{"formula": "TiZn2Sb", "sg": "P4/mmm", "xc": "HSE06", "average volume per atom [Å³/atom]": 17.2}
{"formula": "NaRhF6", "sg": "R-3", "case": "(0001)-plane biaxial strain: -1.6%", "xc": "PBEsol", "lowest zone-center optical phonon frequency (negative if imaginary) [cm^-1]": 65.42}
{"formula": "TaCuGa2", "sg": "P4/mmm", "xc": "HSE06", "remark": "without LO-TO splitting", "highest optical phonon frequency at Γ [cm^-1]": 240}
{"formula": "LuSbI6", "sg": "C2", "case": "(001)-plane biaxial strain: +2%", "xc": "r2SCAN+D3(BJ)", "average volume per atom [Å³/atom]": 43.2}
{"formula": "FrYSe2", "sg": "R-3m", "case": "uniaxial [11-20] strain of +0.8%", "xc": "mBEEF", "energy relative to the unstrained structure [meV per atom]": 0.283, "uniaxial stress (+ tensile, − compressive) [GPa]": 0.443}
{"formula": "In5AlAs3P3", "sg": "P3m1", "xc": "PBEsol", "bulk elastic modulus [GPa]": 64}
{"formula": "BaCa2Zn", "sg": "P4/mmm", "xc": "PBEsol", "remark": "without LO-TO splitting", "highest optical phonon frequency at Γ [cm^-1]": 160}
{"formula": "Cu3Te2", "sg": "P4mm", "xc": "optB88-vdW", "average volume per atom [Å³/atom]": 20.9}